DFT results

r2SCAN run on Ti4Ga3Ge5 [I-4m2, tetragonal] finished: volume = 16 Å³/atom
r2SCAN, against HSE06's band edges run on monoclinic HfO2 [P21/c], interstitial Si finished: defect's donor level, below the conduction-band bottom = 1.13 eV, defect's deepest level, from the nearer band edge = 2.50 eV
r2SCAN run on Zr2CoCuGe2 [Pmc21, orthorhombic] finished: formation energy = -0.7 eV/atom
r2SCAN run on Tm2Co3Si5 [C2/c, monoclinic] finished: volume = 14 Å³/atom
RPBE run on (001)-oriented Mg7Au2In surface [I4/mmm, tetragonal] finished: adsorption energy of H by RPBE = -0.10 eV
r2SCAN+rVV10 run on Pu2PCl2 [R-3m, rhombohedral] finished: volume = 26 Å³/atom
HSE06 run on Ba2CoO4 [Pnma, orthorhombic] finished: magnetic moment = 0.0 μB/atom
r2SCAN run on (100)-oriented ZrNi4Sn surface [F-43m, cubic] finished: surface energy = 1.8 J/m2
r2SCAN run on EuMoO4 [I41/a] finished: volume = 14 Å³/atom
r2SCAN run on (211)-oriented Y2Be2GeO7 surface [P-421m, tetragonal] (remark: may be polar) finished: surface energy = 1.5 J/m2
r2SCAN run on Sc6Ru5In [Immm, orthorhombic] finished: calculated band gap = 0.0 eV
r2SCAN+rVV10 run on (110)-oriented CsCl-type CaCd surface finished: work function = 3.3 eV